compound	space group	system	method	calculated band gap [eV]
trigonal Mg₃Hg₃Se₄Te₂	P3m1	-	r²SCANh	0.53
monoclinic dithiobiurea	P2₁/c	-	HSE06+D3	2.73
rhombohedral SrB₂PbO₆	R-3	+1.5% (0001) biaxial strain	HSE	3.65
tetragonal MgPtAu₆	I4/mmm	-	GGA-PBEsol	0.00